Calculations on the (11-20) facet of lanthanum ruthenium aluminum oxide (La2RuAlO6) in R-3 (11.1-Å-thick slab) with r2SCAN+D3(BJ)-ATM (remark: doubtful: it includes the strain energy of another functional's geometry) yield a surface energy of 1.50 J/m². Calculations on the (100) facet of lanthanum iron iridium silicide (LaFeIrSi2) in I-4m2 (8.1-Å-thick slab) with r2SCAN yield a surface energy of 1.62 J/m². Calculations on the (110) facet of MnRhCoGa intermetallic in F-43m (8.2-Å-thick slab) with r2SCAN yield a surface energy of 1.95 J/m². Calculations on the (010) facet of Pb5S2SeTe2 in C2/m (4.4-Å-thick slab) with PET-OMAD-S (machine-learned potential) yield a surface energy of 0.25 J/m². Calculations on the (010) facet of La6PSb5 in C2/m (20.3-Å-thick slab) with HSE06 (remark: doubtful: it includes the strain energy of another functional's geometry) yield a surface energy of 0.97 J/m². With PBEsol, we obtain for the (110) surface of Heusler YCu2In in Fm-3m (9.2 Å film) a surface energy of 1.39 J/m². With r2SCAN, we obtain for the (010) surface of AuSn3Sb in P21/c (8.9 Å film) a surface energy of 0.42 J/m². Calculations on the (010) facet of potassium mercury telluride (K2HgTe2) in C2/m (7.0-Å-thick slab) with PBEsol yield a surface energy of 0.12 J/m². With PBEsol, we obtain for the (100) surface of Ca2BiF in P4/nmm (11.6 Å film) a surface energy of 0.65 J/m². With PBEsol, we obtain for the (11-20) surface of CsRbY2Se4 in P-6m2 (10.4 Å film) a surface energy of 0.56 J/m². With EAM (force field), we obtain for the (100) surface of NiAgCu2 in I4/mmm (3.7 Å film) a surface energy of 1.33 J/m². With PBEsol, we obtain for the (010) facet of Mg2GeSiN4 in Pmn21 (11.4-Å-thick slab) a surface energy of 1.46 J/m². Calculations on the (10-10) facet of titanium silicide (Ti2Si) in P-62m (5.9-Å-thick slab) with LDA (remark: doubtful: it includes the strain energy of another functional's geometry) yield a surface energy of 2.70 J/m². Calculations on the (10-10) surface of Sc3NiAl3Si2 in P-62m (5.7 Å film) with vdW-DF2 (remark: doubtful: it includes the strain energy of another functional's geometry) yield a surface energy of 1.10 J/m². Calculations on the (001) facet of potassium iron chloride (KFeCl4) in P21/c (9.7-Å-thick slab) with MACE-MPA-0 (machine-learned potential) yield a surface energy of 0.04 J/m². Calculations on the (11-20) facet of Ta4CN3 in P-6m2 (5.9-Å-thick slab) with PET-MAD-S 1.6 (machine-learned potential) yield a surface energy of 3.38 J/m².